DFT results

At the r2SCAN level, a Zn atom (bonded to 4 O; 3.44 Å from the defect) at interstitial H (charge -1; as H on metal; nearest metals Zn at 1.7 Å, In at 1.9 Å, Ga at 3.1 Å, Ga at 3.4 Å and Zn at 3.4 Å) in low-density amorphous InGaZnO4 (5.53 g/cm³) (remark: not checked against measurements; a learned potential made the glass; usually not the lowest form at this charge; without the cell's charged background, about 0.2 eV higher per unit of positive charge; with the core hole its sign may differ) shows an initial-state ΔBE(Zn 1s) vs. the Zn mean in the defect-free film of 0.29 eV and an initial-state Zn 1s core-level shift (CLS) from the same atom's binding energy in the pristine structure of 0.01 eV.